PaNiP (P6_3/mmc, hexagonal) by r²SCAN → volume per atom 17 Å³ per atom
P2Cl4 (P-1, triclinic), (010)-oriented surface by r²SCAN+rVV10 → surface energy 0.1 J/m²
orthorhombic La2CoO4 by spin-polarised G₀W₀@HSE06 (with r²SCAN+U's spin-orbit coupling added) → splitting between majority- and minority-spin CBMs (HSE06-based G0W0, SOC included) 0.00 eV, HSE06+G0W0 band gap with spin-orbit coupling 3.47 eV, energy of the lowest unoccupied d state above the CBM (G0W0 on HSE06, with SOC) 0.36 eV
V2Cu3Sb4 (P6_3/mmc, hexagonal), (11-20)-oriented surface by r²SCAN → surface energy 0.8 J/m²